DFT results

trigonal Co₂WNb in P-3, trigonal
functional: r2SCAN
cell volume per atom: 14.0 A^3/atom

monoclinic aluminium tantalate in Cm, monoclinic, nonmagnetic calculation
functional: r2SCAN
E_f: -3.02 eV per atom

orthorhombic CoCrThYSi₄(010) surface in Pmmn, orthorhombic
functional: r2SCAN
surface energy per unit area: 1.54 J m-2

rhombohedral HgCaPoTe in R3m, rhombohedral, nonmagnetic calculation
functional: r2SCAN+rVV10
calculated density: 7.58 g/cm^3
cohesive energy: 2.73 eV per atom
total DOS at the Fermi energy: 0.095 per eV per atom